| compound | space group | system | method | LDA decomposition energy (compound minus competing-phase mixture) [meV atom⁻¹] |
|---|---|---|---|---|
| V3AsN | No. 63 | compare: mixture | LDA against the same mixture | 16 |
| Ga2Ta2Ti3C4 | No. 166 | compare: mixture | LDA against the same mixture | 22 |
| Ir3Si | No. 140 | compare: mixture | LDA against the same mixture | 2 |
| KVO2(OH)2 (potassium dihydrogen orthovanadate) | No. 43 | compare: mixture | LDA against the same mixture | 19 |